{"formula": "rock-salt TiN", "sg": "Fm-3m", "case": "+2% biaxial strain in the (110) plane, other dimensions held", "xc": "LDA", "density of states within about 0.2 eV of the Fermi level [states/eV per atom]": 0.430, "mean Fermi velocity [10⁵ m/s]": 6.908}